First-principles data

compound & system & method & remark & net spin magnetic moment in charge state 0 [μ_B] & distance from the O atom to its nearest bonded neighbor, C, in the 0 charge state [Å] & net atomic charge on the O atom from IAO population analysis, charge state 0 [e] \\
\hline
O interstitial near SiO2 on polar-face 4H-SiC & 0.7 Å into the amorphous SiO2 from interface 1, the Si face, (0001), of 4H-SiC against SiO2, bonded to 1 C + 1 Si at charge +2, bonded to 1 Si at charge -2 & HSE06 & one site in one model & 0.00 & 1.455 & -0.64 \\